DFT results

[r²SCAN] Sr2ZnO3 (space group No. 62): mean Bader basin volume (Sr) = 16.3 Å³, mean Bader basin volume (Zn) = 10.4 Å³, mean Bader basin volume (O) = 14.9 Å³
[r²SCAN] CuIn2SbO6 (space group No. 146): mean Bader basin volume (Cu) = 13.3 Å³, mean Bader basin volume (In) = 12.1 Å³, mean Bader basin volume (Sb) = 9.3 Å³, mean Bader basin volume (O) = 13.1 Å³
[r²SCAN+rVV10] Ag2SnSe3 (space group No. 44): mean Bader basin volume (Ag) = 23.7 Å³, mean Bader basin volume (Sn) = 22.3 Å³, mean Bader basin volume (Se) = 31.5 Å³
[r²SCAN] La2Ni4IrGe3 (space group P-4m2): mean Bader basin volume (La) = 20.2 Å³, mean Bader basin volume (Ni) = 14.0 Å³, mean Bader basin volume (Ir) = 20.9 Å³, mean Bader basin volume (Ge) = 17.7 Å³
[r²SCAN+rVV10] AlPoCl (space group No. 58): mean Bader basin volume (Al) = 8.8 Å³, mean Bader basin volume (Po) = 49.3 Å³, mean Bader basin volume (Cl) = 34.3 Å³
[r²SCAN] CaLa2NpN4 (space group Fmm2): mean Bader basin volume (Ca) = 13.2 Å³, mean Bader basin volume (La) = 19.5 Å³, mean Bader basin volume (Np) = 18.6 Å³, mean Bader basin volume (N) = 16.6 Å³
[r²SCAN+rVV10] Rb4LiPa3S8 (space group No. 166): mean Bader basin volume (Rb) = 27.3 Å³, mean Bader basin volume (Li) = 4.3 Å³, mean Bader basin volume (Pa) = 20.7 Å³, mean Bader basin volume (S) = 32.6 Å³
[r²SCAN] Ta2Nb4C3As3 (space group No. 15): mean Bader basin volume (Ta) = 12.5 Å³, mean Bader basin volume (Nb) = 12.5 Å³, mean Bader basin volume (C) = 11.9 Å³, mean Bader basin volume (As) = 20.4 Å³
[r²SCAN] LaAgSi (space group No. 186): mean Bader basin volume (La) = 22.7 Å³, mean Bader basin volume (Ag) = 22.9 Å³, mean Bader basin volume (Si) = 25.4 Å³
[r²SCAN+U] CoMnRuO6 (space group No. 102): mean Bader basin volume (Co) = 7.1 Å³, mean Bader basin volume (Mn) = 6.7 Å³, mean Bader basin volume (Ru) = 9.7 Å³, mean Bader basin volume (O) = 10.3 Å³
[r²SCAN] La3Ag2In (space group No. 164): mean Bader basin volume (La) = 25.6 Å³, mean Bader basin volume (Ag) = 30.8 Å³, mean Bader basin volume (In) = 35.7 Å³
[r²SCAN] MgMn3Pd4 (space group No. 69): mean Bader basin volume (Mg) = 5.3 Å³, mean Bader basin volume (Mn) = 11.9 Å³, mean Bader basin volume (Pd) = 19.7 Å³
[r²SCAN+rVV10] BaAl2Se4 (space group No. 87): mean Bader basin volume (Ba) = 30.3 Å³, mean Bader basin volume (Al) = 5.8 Å³, mean Bader basin volume (Se) = 38.1 Å³
[r²SCAN] Ba2GdNbO6 (space group Fm-3m): mean Bader basin volume (Ba) = 23.5 Å³, mean Bader basin volume (Gd) = 13.7 Å³, mean Bader basin volume (Nb) = 8.7 Å³, mean Bader basin volume (O) = 14.2 Å³
[r²SCAN] Ca8CuGa2 (space group No. 12): mean Bader basin volume (Ca) = 19.3 Å³, mean Bader basin volume (Cu) = 63.6 Å³, mean Bader basin volume (Ga) = 59.1 Å³
[r²SCAN+rVV10] MnGa2TeSe3 (space group No. 1): mean Bader basin volume (Mn) = 15.8 Å³, mean Bader basin volume (Ga) = 15.4 Å³, mean Bader basin volume (Te) = 38.9 Å³, mean Bader basin volume (Se) = 32.8 Å³
[r²SCAN+rVV10] C2H8N6NiS2 (space group No. 14): mean Bader basin volume (Ni) = 12.8 Å³, mean Bader basin volume (C) = 6.3 Å³, mean Bader basin volume (N) = 14.1 Å³, mean Bader basin volume (H) = 3.1 Å³, mean Bader basin volume (S) = 25.0 Å³
[r²SCAN+rVV10] C20H20Br4I2N4 (space group No. 2): mean Bader basin volume (C) = 9.8 Å³, mean Bader basin volume (H) = 6.5 Å³, mean Bader basin volume (N) = 12.6 Å³, mean Bader basin volume (I) = 41.0 Å³, mean Bader basin volume (Br) = 32.7 Å³
[r²SCAN+rVV10] La4Sb3Te (space group No. 139): mean Bader basin volume (La) = 24.5 Å³, mean Bader basin volume (Sb) = 45.0 Å³, mean Bader basin volume (Te) = 43.1 Å³
[r²SCAN] La23Mg4Rh7 (space group No. 186): mean Bader basin volume (La) = 30.7 Å³, mean Bader basin volume (Mg) = 30.9 Å³, mean Bader basin volume (Rh) = 30.6 Å³
[r²SCAN] Sr2CoRu3Si4 (space group No. 115): mean Bader basin volume (Sr) = 17.4 Å³, mean Bader basin volume (Co) = 15.1 Å³, mean Bader basin volume (Ru) = 20.7 Å³, mean Bader basin volume (Si) = 16.7 Å³
[r²SCAN] Sc6GaS5 (space group No. 12): mean Bader basin volume (Sc) = 11.0 Å³, mean Bader basin volume (Ga) = 27.7 Å³, mean Bader basin volume (S) = 25.2 Å³
[r²SCAN] Sc3Mg2Pd3 (space group No. 193): mean Bader basin volume (Sc) = 13.7 Å³, mean Bader basin volume (Mg) = 6.1 Å³, mean Bader basin volume (Pd) = 32.3 Å³
[r²SCAN] Cu3SeS (space group No. 186): mean Bader basin volume (Cu) = 13.3 Å³, mean Bader basin volume (Se) = 22.4 Å³, mean Bader basin volume (S) = 22.1 Å³
[r²SCAN+U] CoFeO(BO3) warwickite (space group Pnma): mean Bader basin volume (Co) = 9.1 Å³, mean Bader basin volume (Fe) = 7.7 Å³, mean Bader basin volume (B) = 1.6 Å³, mean Bader basin volume (O) = 12.5 Å³
[r²SCAN] Zr6C2O3N (space group No. 12): mean Bader basin volume (Zr) = 12.2 Å³, mean Bader basin volume (C) = 13.6 Å³, mean Bader basin volume (O) = 12.3 Å³, mean Bader basin volume (N) = 12.4 Å³
[r²SCAN] RbNiU2S4 (space group Cmcm): mean Bader basin volume (Rb) = 24.9 Å³, mean Bader basin volume (Ni) = 13.3 Å³, mean Bader basin volume (U) = 20.7 Å³, mean Bader basin volume (S) = 26.6 Å³
[r²SCAN+rVV10] CsLaGeSe4 (space group No. 4): mean Bader basin volume (Cs) = 39.1 Å³, mean Bader basin volume (La) = 22.2 Å³, mean Bader basin volume (Ge) = 14.7 Å³, mean Bader basin volume (Se) = 36.8 Å³
[r²SCAN] Np2Au3Al4Si2 (space group No. 65): mean Bader basin volume (Np) = 22.1 Å³, mean Bader basin volume (Au) = 33.5 Å³, mean Bader basin volume (Al) = 7.8 Å³, mean Bader basin volume (Si) = 19.2 Å³
[r²SCAN] Li2MnPuSe4 (space group No. 10): mean Bader basin volume (Li) = 4.0 Å³, mean Bader basin volume (Mn) = 12.7 Å³, mean Bader basin volume (Pu) = 19.7 Å³, mean Bader basin volume (Se) = 33.5 Å³
[r²SCAN+U] Li4Fe2Ti3V3O16 (space group P1): mean Bader basin volume (Li) = 2.9 Å³, mean Bader basin volume (Fe) = 8.1 Å³, mean Bader basin volume (Ti) = 6.7 Å³, mean Bader basin volume (V) = 7.4 Å³, mean Bader basin volume (O) = 13.3 Å³
[r²SCAN] TiPdCu2Zn (space group P21/m): mean Bader basin volume (Ti) = 10.0 Å³, mean Bader basin volume (Pd) = 17.3 Å³, mean Bader basin volume (Cu) = 13.4 Å³, mean Bader basin volume (Zn) = 13.3 Å³